Compound & Space group & System & Functional & Remark & Defect formation enthalpy ΔH$_f$ [eV] \\
\hline
MgY2In9 & P4/mmm & neutral In vacancy (site 1 of 4), 24-atom cell, from the pure elements & DFT (PBEsol) & doubtful & 0.56 \\
NbW$_3$Si$_8$ & No. 123 & neutral $\mathrm{V_{Si}}$ defect (site 4 of 4), 48-atom cell, from the pure elements & HSE06 hybrid DFT & doubtful: it includes the strain energy of another functional's geometry & 3.25 \\
Sn$_2$Ge$_2$Si$_3$ & No. 8 & neutral $\mathrm{V_{Sn}}$ defect (next to 3 Ge and 1 Sn), 42-atom cell, from the pure elements & r2SCAN+rVV10 & doubtful: it includes the strain energy of another functional's geometry & 2.14 \\
Pd$_{12}$CuSb$_3$ & No. 123 & neutral $\mathrm{Cu_{Sb}}$ defect (site 1 of 2), 32-atom cell, from the pure elements & PET-OMAD-S (machine-learned potential) & - & 1.23 \\
SnGe$_{11}$ & No. 21 & neutral $\mathrm{V_{Ge}}$ defect (site 2 of 5), 24-atom cell, Sn-rich & revTPSS & doubtful: it includes the strain energy of another functional's geometry & 2.16 \\
TiHf$_2$NbO$_8$ & No. 1 & neutral $\mathrm{Hf_{i}}$ defect, 36-atom cell, from the pure elements & OFR2 & doubtful: it includes the strain energy of another functional's geometry & 1.66 \\
WPt$_6$Zn & No. 123 & neutral $\mathrm{V_{Pt}}$ defect (next to 8 Pt, 2 W and 2 Zn), 32-atom cell, from the pure elements & DFT (PBEsol) & - & 1.77 \\
Cd$_2$ZnSSe$_2$ & No. 156 & neutral $\mathrm{V_{S}}$ defect (next to 1 Cd and 3 Zn), 36-atom cell, from the pure elements & HSE06 hybrid DFT & doubtful: it includes the strain energy of another functional's geometry & 3.11 \\
Hf$_5$AlSn$_2$ & No. 15 & neutral $\mathrm{V_{Hf}}$ defect (15-fold site), 32-atom cell, from the pure elements & DFT (PBEsol) & - & 2.73 \\
CaIn$_2$PbCl$_6$ & No. 146 & neutral $\mathrm{In_{i}}$ defect, 30-atom cell, from the pure elements & r2SCAN meta-GGA & - & 1.11 \\
ordered MoSSe$_{0.75}$Te$_{0.25}$ & No. 8 & neutral $\mathrm{Te_{Mo}}$ defect (site 1 of 4), 24-atom cell, from the pure elements & r2SCAN+rVV10 & doubtful: it includes the strain energy of another functional's geometry & 6.03 \\
Sn$_3$GeSi$_2$ & No. 8 & neutral $\mathrm{V_{Sn}}$ defect (site 3 of 6), 36-atom cell, from the pure elements & DFT (PBEsol) & doubtful & 1.67 \\
Ti$_4$BTe$_2$ & No. 87 & neutral $\mathrm{Ti_{Te}}$ defect, 28-atom cell, from the pure elements & PET-OMAD-S (machine-learned potential) & - & 2.70 \\
Mg2Th & Fd-3m & neutral Mg-on-Th antisite, 24-atom cell, Mg-rich & DFT (PBEsol) & - & 0.22 \\
Pb$_7$STe$_6$ & No. 12 & neutral $\mathrm{V_{Pb}}$ defect (site 3 of 4), 42-atom cell, from the pure elements & DFT-LDA & - & 1.86 \\
InGaAl4P6 & P3m1 & neutral Al vacancy (site 4 of 4), 48-atom cell, from the pure elements & BEEF-vdW & doubtful: it includes the strain energy of another functional's geometry & 4.60 \\
In6Ga2Se7S & P3m1 & neutral S-on-Ga antisite (next to 1 In and 3 S), 48-atom cell, from the pure elements & r2SCAN+rVV10 & - & 1.84 \\
VPtGa & No. 63 & neutral $\mathrm{v_{Pt}}$ defect, 24-atom cell, from the pure elements & HSE06 hybrid DFT & doubtful: it includes the strain energy of another functional's geometry & 2.70 \\
Ga$_7$P$_4$AsSb$_2$ & No. 8 & neutral $\mathrm{V_{Ga}}$ defect (site 2 of 7), 28-atom cell, from the pure elements & optB86b-vdW & doubtful: it includes the strain energy of another functional's geometry & 3.31 \\
Ni$_6$In$_2$C & No. 123 & neutral $\mathrm{V_{Ni}}$ defect (13-fold site), 36-atom cell, from the pure elements & MACE-MPA-0 (machine-learned potential) & - & 1.04 \\
AcScO3 & Imma & neutral O vacancy (4-fold site), 30-atom cell, from the pure elements & MACE-MPA-0 (machine-learned potential) & - & 6.74 \\
RuCu3S4 & I-42m & neutral Cu-on-Ru antisite, 32-atom cell, from the pure elements & PET-OMAD-S (machine-learned potential) & - & 0.06 \\
Cs$_2$GeSe$_4$ & No. 2 & neutral $\mathrm{Se_{Ge}}$ defect, 28-atom cell, from the pure elements & WC & doubtful: it includes the strain energy of another functional's geometry & 1.88 \\
ordered Na$_{0.5}$Li$_{0.5}$HS & No. 5 & neutral $\mathrm{Li_{Na}}$ defect, 24-atom cell, from the pure elements & HSE06 hybrid DFT & - & -0.06 \\
LaNi$_2$Al$_3$ & No. 191 & neutral $\mathrm{Al_{Ni}}$ defect, 54-atom cell, from the pure elements & DFT-LDA & doubtful: it includes the strain energy of another functional's geometry & 0.25 \\
Sr2Mg6Sn3 & P31m & neutral Mg-on-Sn antisite, 33-atom cell, from the pure elements & r2SCAN+rVV10 & - & 1.98 \\
rhombohedral InGaAl5P7 & No. 160 & neutral phosphorus vacancy (VP) (site 5 of 7), 42-atom cell, from the pure elements & PBEsol+D3(BJ) & doubtful: it includes the strain energy of another functional's geometry & 4.16 \\
ordered Ta$_{0.5}$Nb$_{0.5}$As & No. 44 & neutral $\mathrm{V_{As}}$ defect (next to 2 Nb and 4 Ta), under -2.4% of biaxial strain in the (001) plane ({001} on the underlying tetragonal axes), 36-atom cell, from the pure elements & optB86b-vdW & doubtful: it includes the strain energy of another functional's geometry & 3.75 \\
ordered AlAs$_{0.875}$Sb$_{0.125}$ & No. 8 & neutral $\mathrm{Al_{i}}$ defect, 48-atom cell, from the pure elements & DFT (PBEsol) & doubtful & 2.60 \\
YSc$_2$S$_3$ & No. 164 & neutral $\mathrm{H_{i}}$ defect, 24-atom cell, from the pure elements & DFT (PBEsol) & - & 0.35 \\
Sr$_2$ZnGa$_2$ & No. 12 & neutral $\mathrm{Zn_{Ga}}$ defect (4-fold site), 30-atom cell, from the pure elements & HSE06 hybrid DFT & doubtful: it includes the strain energy of another functional's geometry & 0.44 \\
TaMo$_3$S$_7$Te & No. 156 & neutral $\mathrm{V_{S}}$ defect (site 1 of 7), 36-atom cell, from the pure elements & PET-OMat-S (machine-learned potential) & doubtful: it includes the strain energy of another functional's geometry & 3.13 \\